Calculated properties

TiAg2Al3 (Pm) | optPBE-vdW | V/N: 16.9 Å³ per atom